{"compound": "K4Na4SiGe3As8", "space_group": "C2", "system": "-3.6% biaxial strain in the (001) plane", "method": "PBEsol+D3", "mean electron mass [electron masses]": 1.04}
{"compound": "GaPO4", "space_group": "Pnma", "method": "r²SCAN", "mean electron mass [electron masses]": 0.43}
{"compound": "InGaAlN3", "space_group": "Cm", "system": "+1.12% shear strain between [001] and [010]", "method": "GGA-PBE", "mean electron mass [electron masses]": 0.13}
{"compound": "BaCu2O2", "space_group": "I41/amd", "system": "-4.5% biaxial strain in the (100) plane, other dimensions held", "method": "GGA-PBE", "mean electron mass [electron masses]": 0.32}
{"compound": "NaLuTi2O6", "space_group": "Amm2", "method": "PBEsol+U", "mean electron mass [electron masses]": 1.41}
{"compound": "Ga2PAs", "space_group": "Cm", "method": "PBEsol+D3(BJ)", "mean electron mass [electron masses]": 0.05}
{"compound": "InSi2NbO8", "space_group": "I-4m2", "method": "GGA-PBEsol", "mean electron mass [electron masses]": 1.56}
{"compound": "Mg4SiGe3N8", "space_group": "P1", "method": "GGA-PBE", "mean electron mass [electron masses]": 0.28}